DFT results

Q: What does DFT (PBEsol) give for Ga<sub>3</sub>As<sub>2</sub>Sb (P3m1) (remark: doubtful)?
A: The elastic stiffness coefficient c<sub>13</sub> is 30.26 GPa, the elastic stiffness coefficient c<sub>33</sub> is 127.9 GPa and the elastic stiffness coefficient c<sub>44</sub> is 33.49 GPa.

Task: estimate the DFT (PBE) result for Na<sub>2</sub>SnMoO<sub>6</sub> (R-3).
Answer: elastic stiffness coefficient c<sub>13</sub> 78.00 GPa, elastic stiffness coefficient c<sub>33</sub> 205.3 GPa and elastic stiffness coefficient c<sub>44</sub> 31.52 GPa

Q: What does DFT (PBE) give for Cd<sub>2</sub>BeS<sub>2</sub>Se (P3m1)?
A: The elastic stiffness coefficient c<sub>13</sub> is 40.39 GPa, the elastic stiffness coefficient c<sub>33</sub> is 125.2 GPa and the elastic stiffness coefficient c<sub>44</sub> is 17.78 GPa.

Q: What does DFT (PBEsol) give for Al<sub>3</sub>As<sub>2</sub>Sb (P3m1)?
A: The elastic stiffness coefficient c<sub>13</sub> is 34.50 GPa, the elastic stiffness coefficient c<sub>33</sub> is 126.9 GPa, the elastic stiffness coefficient c<sub>44</sub> is 30.39 GPa, the VRH Poisson's ratio is 0.271, the H<sub>V</sub> (empirical estimate) is 5.256 GPa and the polycrystalline longitudinal sound velocity is 5.322 km s⁻¹.

Task: estimate the DFT-LDA result for PbGeC2 (P-4m2).
Answer: elastic stiffness coefficient c<sub>13</sub> 87.02 GPa, elastic stiffness coefficient c<sub>33</sub> 220.8 GPa, elastic stiffness coefficient c<sub>44</sub> 117.0 GPa, VRH Poisson's ratio 0.212, polycrystalline longitudinal sound velocity 5.484 km s⁻¹ and speed of sound (shear waves, polycrystal) 3.317 km s⁻¹

Task: estimate the DFT-LDA result for WN (P6<sub>3</sub>/mmc).
Answer: elastic stiffness coefficient c<sub>13</sub> 326.3 GPa, elastic stiffness coefficient c<sub>33</sub> 547.7 GPa, elastic stiffness coefficient c<sub>44</sub> 96.11 GPa, VRH Poisson's ratio 0.359, polycrystalline longitudinal sound velocity 5.919 km s⁻¹ and speed of sound (shear waves, polycrystal) 2.779 km s⁻¹

Task: estimate the r2SCAN meta-GGA result for Li<sub>2</sub>TaNbO<sub>6</sub> (R-3).
Answer: elastic stiffness coefficient c<sub>13</sub> 107.2 GPa, elastic stiffness coefficient c<sub>33</sub> 301.0 GPa, elastic stiffness coefficient c<sub>44</sub> 120.9 GPa, VRH Poisson's ratio 0.219, polycrystalline longitudinal sound velocity 7.014 km s⁻¹ and speed of sound (shear waves, polycrystal) 4.206 km s⁻¹

Task: estimate the DFT (PBE) result for hcp Al.
Answer: elastic stiffness coefficient c<sub>13</sub> 53.95 GPa, elastic stiffness coefficient c<sub>33</sub> 114.3 GPa, elastic stiffness coefficient c<sub>44</sub> 12.49 GPa, VRH Poisson's ratio 0.374, polycrystalline longitudinal sound velocity 6.172 km s⁻¹ and speed of sound (shear waves, polycrystal) 2.765 km s⁻¹
In the lab, Al (Fm-3m) shows a longitudinal speed of sound of 6.35 km/s (commercial-purity 2S-O). In the lab, Al (fcc, Fm-3m) shows a Poisson's ratio of 0.33. In the lab, Al (phase not stated) shows a transverse speed of sound of 3040 m/s, or 3.04 km/s (polycrystal, 293 K, isotropic, unbounded solid).

Task: estimate the rev-vdW-DF2 result for ReSSe (R3m) (constrained to the HfSSe lattice).
Answer: elastic stiffness coefficient c<sub>13</sub> -4.60 GPa, elastic stiffness coefficient c<sub>33</sub> 1.79 GPa, elastic stiffness coefficient c<sub>44</sub> 9.89 GPa and VRH Poisson's ratio 0.280

Task: estimate the DFT (PBEsol) result for CaCuO2 (P4/mmm).
Answer: elastic stiffness coefficient c<sub>13</sub> 34.39 GPa, elastic stiffness coefficient c<sub>33</sub> 190.4 GPa, elastic stiffness coefficient c<sub>44</sub> 39.39 GPa, VRH Poisson's ratio 0.278, polycrystalline longitudinal sound velocity 6.835 km s⁻¹ and speed of sound (shear waves, polycrystal) 3.793 km s⁻¹

Q: What does DFT (PBE) give for Zn₃SSeTe (P3m1)?
A: The elastic stiffness coefficient c<sub>13</sub> is 30.71 GPa, the elastic stiffness coefficient c<sub>33</sub> is 104.7 GPa, the elastic stiffness coefficient c<sub>44</sub> is 22.69 GPa, the VRH Poisson's ratio is 0.291, the polycrystalline longitudinal sound velocity is 4.240 km s⁻¹ and the speed of sound (shear waves, polycrystal) is 2.302 km s⁻¹.

Task: estimate the DFT (PBEsol) result for BTiN<sub>2</sub>Cl (I-4m2).
Answer: elastic stiffness coefficient c<sub>13</sub> 96.88 GPa, elastic stiffness coefficient c<sub>33</sub> 308.1 GPa, elastic stiffness coefficient c<sub>44</sub> 11.29 GPa and VRH Poisson's ratio 0.405